Computed values

Formula, Symmetry, Case, Theory, Result
AlBSb₂, R3m, "neutral V_B, 28-atom supercell, referenced to the pure elements", DFT (PBEsol), formation enthalpy -1.4 eV
AlInO₃, Cm, -, MACE-MPA-0 (machine-learned potential), incompressibility 89 GPa